When an O atom (bonded to 2 In, 1 Ga and 1 Zn; to 1 In, 1 Ga and 2 Zn without the defect; 2.81 Å from the defect) at interstitial H (charge -1; as H on metal; nearest metals In at 1.9 Å, In at 1.9 Å, Ga at 2.8 Å, Ga at 2.8 Å and Zn at 3.2 Å) in amorphous InGaZnO4 is calculated with HSE06 on r2SCAN geometries (remark: such values missed their lab check; a learned potential made the glass; usually not the lowest form at this charge; includes a lasting rearrangement of the glass; the sign means little, as η is near 1), the ¹⁷O QCC (C_Q) is 1.51 MHz.
When an O atom (bonded to 3 Ga at 1.85 to 1.97 Å) in amorphous In-Ga-Zn-O (In:Ga:Zn = 1:3:2) (defect-free, melt-quenched sample 3) is calculated with LAK on r2SCAN geometries (remark: such values missed their lab check; a learned potential made the glass), the ¹⁷O QCC (C_Q) is 5.30 MHz.
We ran r2SCAN meta-GGA on an O atom (bonded to 2 In and 1 Ga; 2.96 Å from the defect) at an O vacancy holding one H (charge -1; as H on metal; the missing O was bonded to 4 In; nearest metals In at 2.0 Å, In at 2.1 Å, In at 2.2 Å, In at 2.8 Å and Ga at 3.3 Å) in amorphous In-Ga oxide (In:Ga = 1:2) (remark: such values missed their lab check; a learned potential made the glass; metals trap two of the electrons, and in HSE06 such forms are almost never as stable as charge +1) and found that its ¹⁷O QCC (C_Q) is 4.06 MHz and its quadrupole asymmetry parameter η is 0.82.
We ran r2SCAN with semicore states on an O atom (bonded to 1 In and 2 Ga at 1.84 to 2.38 Å) in amorphous In-Ga-Zn-O (In:Ga:Zn = 2:1:2) (defect-free, melt-quenched sample 4) (remark: such values missed their lab check; a learned potential made the glass) and found that its ¹⁷O QCC (C_Q) is 3.09 MHz.
We ran LAK on r2SCAN geometries on an O atom (bonded to 2 In and 2 Ga at 1.90 to 2.39 Å) in amorphous In-Ga oxide (In:Ga = 1:1) (defect-free, quenched sample 2) (remark: such values missed their lab check; a learned potential made the glass) and found that its ¹⁷O QCC (C_Q) is 3.31 MHz.
We ran LAK on r2SCAN geometries on an O atom (bonded to 4 Zn; 2.69 Å from the defect) at interstitial H (charge -1; as H on metal; nearest metals Zn at 1.7 Å, Zn at 1.7 Å, Zn at 2.6 Å, In at 3.0 Å and Zn at 3.1 Å) in amorphous In-Zn oxide (In:Zn = 1:3) (remark: such values missed their lab check; a learned potential made the glass; usually not the lowest form at this charge; includes a lasting rearrangement of the glass; the sign means little, as η is near 1) and found that its ¹⁷O QCC (C_Q) is -2.13 MHz.
When an O atom (bonded to 4 In; 2.69 Å from the defect) at interstitial H (charge +1; as a hydroxyl; nearest metals Ga at 2.3 Å, In at 2.6 Å, In at 2.8 Å, In at 3.0 Å and In at 3.0 Å) in amorphous In-Ga oxide (In:Ga = 3:1) is calculated with LAK on r2SCAN geometries (remark: such values missed their lab check; a learned potential made the glass), the ¹⁷O QCC (C_Q) is 1.86 MHz.
When an O atom (bonded to 3 In and 1 Zn; 3.69 Å from the defect) at an O vacancy (charge 0; the missing O was bonded to 4 In; nearest metals In at 1.7 Å, In at 1.9 Å, In at 2.4 Å, In at 2.7 Å and In at 3.5 Å) in amorphous In-Ga-Zn-O (In:Ga:Zn = 4:1:1) is calculated with HSE06 on r2SCAN geometries (remark: such values missed their lab check; a learned potential made the glass), the ¹⁷O QCC (C_Q) is -3.80 MHz.
When an O atom (bonded to 3 Ga; 3.06 Å from the defect) at an O vacancy holding two H (charge +2; as one H on metal and a hydroxyl; the missing O was bonded to 4 Ga; nearest metals Ga at 1.8 Å, Ga at 2.1 Å, Ga at 2.2 Å, Ga at 2.4 Å and Ga at 3.3 Å) in glassy Ga2O3 is calculated with HSE06 on r2SCAN geometries (remark: such values missed their lab check; a learned potential made the glass), the ¹⁷O QCC (C_Q) is 6.64 MHz.
We ran LAK on r2SCAN geometries on an O atom (bonded to 2 In and 3 Zn; 2.96 Å from the defect) at an O vacancy holding one H (charge +1; as H on metal; the missing O was bonded to 3 In and 1 Zn; nearest metals In at 2.0 Å, In at 2.4 Å, In at 2.5 Å, Zn at 2.9 Å and In at 3.4 Å) in amorphous In-Ga-Zn-O (In:Ga:Zn = 5:1:3) (remark: such values missed their lab check; a learned potential made the glass; the structure isn't a minimum in HSE06) and found that its ¹⁷O QCC (C_Q) is -1.64 MHz.
When an O atom (bonded to 2 In, 1 Ga and 1 Zn; 2.99 Å from the defect) at interstitial H (charge -1; as H on metal; nearest metals Zn at 1.5 Å, In at 2.0 Å, In at 3.3 Å, Zn at 3.6 Å and In at 3.7 Å) in amorphous In-Ga-Zn-O (In:Ga:Zn = 1:1:2) is calculated with r2SCAN meta-GGA (remark: such values missed their lab check; a learned potential made the glass; usually not the lowest form at this charge; includes a lasting rearrangement of the glass; the sign means little, as η is near 1), the ¹⁷O QCC (C_Q) is 1.41 MHz and the quadrupole asymmetry parameter η is 0.94.
We ran LAK on r2SCAN geometries on an O atom (bonded to 1 Ga and 3 Zn; 3.93 Å from the defect) at interstitial H (charge -1; as H on metal; nearest metals Ga at 1.6 Å, Zn at 2.1 Å, In at 2.7 Å, Zn at 3.2 Å and Ga at 3.3 Å) in amorphous In-Ga-Zn-O (In:Ga:Zn = 1:3:6) (remark: such values missed their lab check; a learned potential made the glass; usually not the lowest form at this charge; includes a lasting rearrangement of the glass) and found that its ¹⁷O QCC (C_Q) is -2.86 MHz.
We ran HSE06 on r2SCAN geometries on an O atom (bonded to 4 Zn; 2.81 Å from the defect) at an O vacancy holding two H (charge +2; as one H on metal and a hydroxyl; the missing O was bonded to 4 Zn; nearest metals Zn at 2.1 Å, Zn at 2.2 Å, Zn at 2.3 Å, Zn at 2.8 Å and Zn at 3.7 Å) in amorphous Ga-Zn oxide (Ga:Zn = 1:5) (remark: such values missed their lab check; a learned potential made the glass) and found that its ¹⁷O QCC (C_Q) is 2.72 MHz.
We ran LAK on r2SCAN geometries on an O atom (neighbours Ga at 1.84 Å (which has 4 O), Ga at 1.96 Å (5 O), Zn at 2.02 Å (4 O); 1.92 Å from the defect) at an O vacancy (charge +2; the missing O was bonded to 2 Ga and 1 Zn; nearest metals Ga at 1.9 Å, Ga at 2.0 Å, Zn at 2.2 Å, Zn at 3.1 Å and Ga at 3.2 Å) in amorphous gallium-zinc oxide (1:1 Ga:Zn) (remark: such values missed their lab check; a learned potential made the glass) and found that its ¹⁷O QCC (C_Q) is 5.17 MHz and its quadrupole asymmetry parameter η is 0.78.
We ran r2SCAN meta-GGA on an O atom (bonded to 1 In and 2 Ga; 3.47 Å from the defect) at an O vacancy holding two H (charge +2; as one H on metal and a hydroxyl; the missing O was bonded to 1 In and 2 Ga; nearest metals Ga at 1.6 Å, Ga at 2.0 Å, In at 2.6 Å, Ga at 3.2 Å and Ga at 3.3 Å) in amorphous In-Ga-Zn-O (In:Ga:Zn = 1:4:1) (remark: such values missed their lab check; a learned potential made the glass) and found that its ¹⁷O QCC (C_Q) is 3.77 MHz and its quadrupole asymmetry parameter η is 0.73.
We ran HSE06 on r2SCAN geometries on an O atom (bonded to 1 Ga and 3 Zn; to 1 Ga and 2 Zn without the defect; 3.97 Å from the defect) at an O vacancy (charge 0; the missing O was bonded to 1 In and 3 Zn; nearest metals In at 1.7 Å, Zn at 2.0 Å, Zn at 2.3 Å, Zn at 2.5 Å and Zn at 3.4 Å) in amorphous In-Ga-Zn-O (In:Ga:Zn = 3:1:2) (remark: such values missed their lab check; a learned potential made the glass; it may ionize in a larger cell) and found that its ¹⁷O QCC (C_Q) is 5.23 MHz.